{"formula": "alpha-quartz silica", "sg": "P3221, No. 154", "case": "Tc at the Si position (Tc_{Si}), net spin 3 μB at charge -2 and 4 μB at charge -3, in a metastable form at charge -2", "xc": "DD-r²SCAN + one-dimensional multiphonon theory with HSE06 coupling", "remark": "an unsure charge correction; the repulsion is overstated; such values missed their lab check badly, and real capture can be far faster", "σ_n(T = 300 K) for direct multiphonon capture of an electron at a defect of charge -2 [cm²]": 8e-23}
{"formula": "gallium nitride (GaN)", "case": "complex formed by Be at the Ga position and Ca at the Ga position (Be_{Ga}–Ca_{Ga}), net spin 1 μB at charge -1 and 0 μB at charge -2", "xc": "HSE06 + one-dimensional multiphonon theory", "remark": "the pair isn't bound at some charges; from an extrapolated curve; other routes probably dominate; such values missed their lab check badly, and real capture can be far faster", "σ_p (direct multiphonon, 300 K, q = -2) [cm²]": 1.1e-15, "σ_p (direct multiphonon, 150 K, q = -2) [cm²]": 8.9e-16, "σ_p (direct multiphonon, 450 K, q = -2) [cm²]": 1.8e-15, "hole capture coefficient C_p at 300 K by direct multiphonon capture, initial charge state -2 [cm³/s]": 1.1e-08, "local Arrhenius activation energy of the cross-section for capturing a hole at charge -2, near 300 K [eV]": 0.03}
{"formula": "HZO (HfZrO4)", "sg": "Pc, No. 7", "case": "N interstitial (N_{i}), net spin 1 μB at charge 0 and 0 μB at charge -1", "xc": "HSE06 + one-dimensional multiphonon theory", "remark": "one vibration describes it poorly; the host also self-traps holes; other routes probably dominate; depends on where the coupling is taken; such values missed their lab check badly, and real capture can be far faster", "σ_p (direct multiphonon, 300 K, q = -1) [cm²]": 9.6e-16, "σ_p (direct multiphonon, 150 K, q = -1) [cm²]": 9e-16, "σ_p (direct multiphonon, 450 K, q = -1) [cm²]": 1.5e-15, "hole capture coefficient C_p at 300 K by direct multiphonon capture, initial charge state -1 [cm³/s]": 7.1e-09, "local Arrhenius activation energy of the cross-section for capturing a hole at charge -1, near 300 K [eV]": 0.02}
{"formula": "silicon (Si)", "case": "complex formed by a substitutional Sb atom and a native Si interstitial (Sb_{Si}–Si_{i}), net spin 1 μB at charge 0 and 0 μB at charge -1", "xc": "HISS + one-dimensional multiphonon theory with HSE06 coupling", "remark": "it has rearranged away from the named sites; other routes probably dominate; such values missed their lab check badly, and real capture can be far faster", "σ_n(T = 300 K) for direct multiphonon capture of an electron at a defect of charge 0 [cm²]": 7.8e-22}
{"formula": "germanium (Ge)", "case": "complex formed by a substitutional C atom and a substitutional C atom (C_{Ge}–C_{Ge}), net spin 1 μB at charge -1 and 0 μB at charge -2", "xc": "DD-r²SCAN + one-dimensional multiphonon theory with HSE06 coupling", "remark": "the spin is unsure; the pair isn't bound at some charges; from an extrapolated curve; other routes probably dominate; such values missed their lab check badly, and real capture can be far faster", "σ_p (direct multiphonon, 300 K, q = -2) [cm²]": 2.4e-21}
{"formula": "gallium arsenide (GaAs)", "case": "Au at the Ga position (Au_{Ga}), net spin 1 μB at charge -1 and 0 μB at charge -2", "xc": "r²SCAN + one-dimensional multiphonon theory with HSE06 coupling", "remark": "other routes probably dominate; such values missed their lab check badly, and real capture can be far faster", "σ_n(T = 300 K) for direct multiphonon capture of an electron at a defect of charge -1 [cm²]": 2.2e-18}
{"formula": "monoclinic zirconia", "case": "Cd at the Zr position (Cd_{Zr}), net spin 1 μB at charge -1 and 0 μB at charge -2", "xc": "r²SCAN + one-dimensional multiphonon theory with HSE06 coupling", "remark": "one charge is never the lowest (negative U); the host also self-traps holes; from an extrapolated curve; near or past the s-wave limit, so it only shows fast capture; such values missed their lab check badly, and real capture can be far faster", "σ_p (direct multiphonon, 300 K, q = -2) [cm²]": 4.1e-14}
{"formula": "zinc oxide (ZnO)", "case": "complex formed by F at the O position and a Zn vacancy (F_{O}–V_{Zn}), net spin 2 μB at charge +1 and 1 μB at charge 0", "xc": "r²SCAN + one-dimensional multiphonon theory with HSE06 coupling", "remark": "one charge would lose its carrier to a band; depends on the cell's size; such values missed their lab check badly, and real capture can be far faster", "σ_p (direct multiphonon, 300 K, q = 0) [cm²]": 2.8e-18}
{"formula": "monoclinic hafnium oxide", "sg": "P21/c, No. 14", "case": "Fe interstitial (Fe_{i}), net spin 3 μB at charge +1 and 2 μB at charge 0", "xc": "DD-r²SCAN + one-dimensional multiphonon theory with HSE06 coupling", "remark": "the carrier changes its orbital on the way; one vibration describes it poorly; from an extrapolated curve; near or past the s-wave limit, so it only shows fast capture; such values missed their lab check badly, and real capture can be far faster", "σ_n(T = 300 K) for direct multiphonon capture of an electron at a defect of charge +1 [cm²]": 1.9e-13}
{"formula": "rutile titanium dioxide", "case": "Ru at the Ti position (Ru_{Ti}), net spin 2 μB at charge 0 and 1 μB at charge -1", "xc": "HSE06 + one-dimensional multiphonon theory", "remark": "depends on the cell's size; such values missed their lab check badly, and real capture can be far faster", "σ_n(T = 300 K) for direct multiphonon capture of an electron at a defect of charge 0 [cm²]": 2.9e-17, "σ_n(T = 150 K) for direct multiphonon capture of an electron at a defect of charge 0 [cm²]": 2.9e-17, "σ_n(T = 450 K) for direct multiphonon capture of an electron at a defect of charge 0 [cm²]": 3.6e-17, "C_n (300 K, direct multiphonon capture, defect charge q = 0 before capture) [cm³/s]": 3.6e-10, "apparent activation energy for thermally activated electron capture, from σ_n(T) near 300 K, capture at charge 0 [eV]": 0.01}
{"formula": "tetragonal strontium titanate", "case": "Pt at the Ti position (Pt_{Ti}), net spin 1 μB at charge +1 and 0 μB at charge 0", "xc": "HSE06 + one-dimensional multiphonon theory", "remark": "the carrier changes its orbital on the way; depends on the cell's size; may include a distortion of the host itself; other routes probably dominate; such values missed their lab check badly, and real capture can be far faster", "σ_n(T = 300 K) for direct multiphonon capture of an electron at a defect of charge +1 [cm²]": 1.7e-24, "σ_n(T = 450 K) for direct multiphonon capture of an electron at a defect of charge +1 [cm²]": 1.4e-23, "C_n (300 K, direct multiphonon capture, defect charge q = +1 before capture) [cm³/s]": 1.9e-17, "apparent activation energy for thermally activated electron capture, from σ_n(T) near 300 K, capture at charge +1 [eV]": 0.10}
{"formula": "orthorhombic disilicon dinitride oxide (Si2N2O)", "sg": "Cmc21, No. 36", "case": "vanadium at the Si position, net spin 2 μB at charge -1 and 3 μB at charge -2", "xc": "HSE06 + one-dimensional multiphonon theory", "remark": "such values missed their lab check badly, and real capture can be far faster", "σ_n(T = 300 K) for direct multiphonon capture of an electron at a defect of charge -1 [cm²]": 3.3e-21, "σ_n(T = 150 K) for direct multiphonon capture of an electron at a defect of charge -1 [cm²]": 1e-22, "σ_n(T = 450 K) for direct multiphonon capture of an electron at a defect of charge -1 [cm²]": 1.9e-20, "C_n (300 K, direct multiphonon capture, defect charge q = -1 before capture) [cm³/s]": 5.7e-14, "apparent activation energy for thermally activated electron capture, from σ_n(T) near 300 K, capture at charge -1 [eV]": 0.12}